Simulation summary

[HSE06+D3(BJ)] triclinic C10H11NTe [P-1, no. 2], at p = 4 GPa: calculated band-gap energy = 3.34 eV
[DFT-PBEsol] CrRuP [Pnma], at 2.5 GPa (remark: doubtful: the gap is so narrow that the bands may be crossed or inverted): calculated Eg^dir = 0.167 eV